Task: estimate the DFT-PBEsol result for ScTiZn (#129).
Answer: C33 123.0 GPa, C44 75.16 GPa, orientationally averaged unscreened plasma frequency 2.881 eV, basal-plane Drude plasma energy ħω_p 3.259 eV, c-axis Drude plasma frequency 1.911 eV and orientation-averaged ρλ product 15.46 10⁻¹⁶ Ω m²

Q: What does rVV10 give for Zr2NbTe2 (#139)?
A: The C33 is 53.26 GPa, the C44 is 18.27 GPa and the Poisson's ratio ν_H in the Hill approximation is 0.249.

Q: What does DFT-PBEsol give for Sr2CaInN (P4/mmm)?
A: The C33 is 85.35 GPa, the C44 is 35.38 GPa, the orientationally averaged unscreened plasma frequency is 2.783 eV, the basal-plane Drude plasma energy ħω_p is 2.602 eV, the c-axis Drude plasma frequency is 3.114 eV and the orientation-averaged ρλ product is 19.97 10⁻¹⁶ Ω m².

Task: estimate the DFT-PBEsol result for LiIr2Ge2 (#139).
Answer: C33 197.5 GPa, C44 8.23 GPa and Poisson's ratio ν_H in the Hill approximation 0.394